DFT results

Compound; Space group; Case; Functional; Remark; Result
monoclinic hafnium(IV) oxide; No. 14; carbon-carbon pair (CO–CO), charge 0, at a 4-fold site of O and a 3-fold site of O, C1 symmetry, local vibrational mode: the only one, mainly a stretch of C-C; r2SCAN; its lab check passed, but had no case like this; isotope shift of the harmonic wavenumber (¹³C in place of ¹²C at both of the defect's C) -52.2 cm-1
alpha-quartz silicon(IV) oxide; -; boron-copper pair (B_Si–Cu_i), charge +1, C1 symmetry, local vibrational mode: the 3rd highest of 3, in a phonon gap; r2SCAN; its lab check passed, but had no case like this; isotope shift of the harmonic wavenumber (¹⁰B in place of ¹¹B at the defect's B) 7.4 cm-1